GGA-PBEsol predicts that a (100) surface slab of MnKF₃ (about 9 Å thick) (remark: not the ground state) has an ionization potential of 3.79 eV.
HSE predicts that the (010) face of ZnCd₄S₃Se₂ (Cm) (6.2 Å film) has an ionization potential of 6.35 eV.
HISS gives the (100) face of Al₆P₅Sb (C2) (17.7 Å film) an ionization potential of 6.03 eV.
HISS predicts that the (11-20) surface of InAlSe2 (R3m) (7.4 Å film) has an ionization potential of 5.97 eV.
WC gives a (001) surface slab of MgBaS₂ (about 9 Å thick (on the ordered crystal's own axes), with Ca for the outermost Ba) an ionization potential of 4.85 eV.
r2SCAN+D4 gives a 2D sheet of Ga₄Se₃S (Pmc2₁) (2 layers) (remark: doubtful) an ionization potential of 5.90 eV.
DFT-LDA gives the (010) face of CdMg₅S₆ (C2/m) (16.6 Å film) an ionization potential of 5.13 eV.
rev-vdW-DF2 gives the (101̄1) face of NbKO₃ (R3̄) (9.1 Å film) an ionization potential of 6.02 eV.
DFT-LDA predicts that the (010) surface of RhNbO4 (P2/c) (17.1 Å film) has an ionization potential of 6.69 eV.
GGA-PBEsol predicts that the (101) surface of rutile SnO2 (P42/mnm) (8.0 Å film) has an ionization potential of 7.27 eV. Experiment gives SnO2 (P42/mnm) an ionisation energy of 8.6 eV.
BEEF-vdW predicts that the (100) face of ScSr₂O₃Cl (P4/nmm) (10.2 Å film) has an ionization potential of 4.74 eV.
MS0 gives the (11-20) surface of KTlAu2Te2 (P-3m1) (11.6 Å film) an ionization potential of 4.48 eV.